DFT results

The (110) face of tetragonal SrSi2 (thickness t = 4.7 Å) was studied in PET-OMat-S (machine-learned potential), where its surface energy equals 0.62 J/m².